distrontium cuprate (Sr2CuO3) (Immm) by r2SCAN+U -> G 61 GPa, E 154 GPa
ScBiO4 (P2/c) by DFT-r2SCAN -> atomic volume 12.6 Å³/atom
cubic pyrochlore cadmium pyroniobate by DFT-r2SCAN -> K_0 165 GPa
Ba3Al5 (P63/mmc) by DFT-r2SCAN -> magnetization M 0.00 μ_B/atom
BiAlB2O6 (R-3), (10-17) surface plane by DFT-r2SCAN -> γ_surf 0.75 J m⁻²
Ti3S (Cmcm) by DFT-r2SCAN -> E_f -0.92 eV/atom
V5SiB2 (I4/mcm) by DFT-r2SCAN -> theoretical band-gap energy 0.00 eV
IrNi3Te8 (C2/m) by r2SCAN+rVV10 -> crystallographic density D_x 8.28 g/cm^3, E_hull (compound itself excluded from the hull) 5 meV per atom, energy of cohesion 3.79 eV/atom, Fermi-level density of states 0.41 per eV per atom
TiNiTeO6 (P42nm) by the RPA on the spins' coupling (on r2SCAN+U's orbitals) (remark: too small to rank the orders) -> RPA energy difference ΔE = E(AFM) − E(FM) -4 meV per magnetic atom
B1 calcium sulphide by derived from diffusion Monte Carlo on cohesion (with LDA's fixed nodes) and from the RPA on formation and cohesion (on r2SCAN's orbitals) -> RPA underestimate of E_coh 0.26 eV/atom
NiYSi3 (Cmmm) by the RPA on the bulk modulus (on r2SCAN's orbitals) -> RPA bulk modulus 126 GPa
V2Lu2O7 (P-1) by r2SCAN+U -> atomic volume 13.9 Å³/atom
Mn3FeAl4 (I4/mmm), (211) surface by DFT-r2SCAN -> γ_surf 1.92 J m⁻²
Mg2SrP2 (P-3m1) by DFT-r2SCAN -> K_0 58 GPa
HfGe (Pnma) by DFT-r2SCAN -> magnetization M 0.00 μ_B/atom
MgIn2O4 (Imma) by G₀W₀@r2SCAN, before the exciton -> theoretical fundamental gap from G0W0 without electron–hole interaction 3.52 eV